Simulation summary

| compound | case | method | remark | result |
|---|---|---|---|---|
| SiO₂(101) (α-cristobalite, single SiOH: 4.9 nm⁻²) | O atom (in C2H7O3Si; bonded to H and O; accepting an H bond from O, donating an H bond to O) of the adsorbed product of the step O-SiHMe2* + O3 → O-SiMe2(OOOH)* (earlier: SiH2Me2 binds at O-H and loses H as H2), adsorbed at a surface density of 0.61 × 10¹⁴ per cm² | r2SCAN+rVV10 | the product may have lower forms | O-H bond distance 0.98 Å; d(O–O) 1.42 Å; d(H···A) of the H-bond accepted from O 1.87 Å; H-bond distance between its own H and the accepting O atom 1.86 Å; height relative to the topmost heavy atom of the surface before adsorption 1.4 Å |
| clean (-111) face of ZrO₂ in the monoclinic phase | surface O atom (bonded to H and 2 Zr; 0.1 Å above the adsorbate-free surface's top heavy atom) beside reacted H2Se (split into HSe (on Zr) and H (on O)), adsorbed at a surface density of 0.75 × 10¹⁴ per cm² | r2SCAN+rVV10 | other products may be lower | O-H bond distance 0.96 Å; O-Zr bond length (min) 2.17 Å; max. O-Zr bond distance 2.21 Å |
| hydroxylated (0001) slab of hexagonal La₂O₃ (OH coverage: 10.0 nm⁻²) | surface O atom (bonded to H and 2 La, and to Zr of the adsorbate; 0.2 Å above the adsorbate-free surface's top heavy atom) beside the adsorbed product of the step O-Zr(NEtMe)3* + H2O → O-Zr(NEtMe)2(OH)* + HNEtMe (earlier: Zr(NEtMe)4 binds at O-H and loses NEtMe as HNEtMe), adsorbed at a surface density of 0.83 × 10¹⁴ per cm² | r2SCAN+rVV10 | one of several forms of this termination; the surface is metastable, as it has a lower form; the product may have lower forms | O-H bond distance 0.96 Å; O-La bond length (min) 2.62 Å; max. O-La bond distance 2.70 Å; oxygen–zirconium bond distance to the adsorbate 2.19 Å |
| hydroxylated (-111) face of monoclinic-phase HfO₂ bearing 2.3 terminal and 2.3 bridging OH groups per square nanometer | O atom (in C4H11O3Si; bonded to H and Si) of the adsorbed product of the step O-Si(OEt)3* + H2O → O-Si(OH)(OEt)2* + EtOH (earlier: Si(OEt)4 binds at O-H and loses OEt as EtOH), adsorbed at a surface density of 0.76 × 10¹⁴ per cm² | r2SCAN+rVV10 | the product may have lower forms | O-H bond distance 0.96 Å; O-Si bond distance 1.68 Å; height relative to the topmost heavy atom of the surface before adsorption 2.1 Å |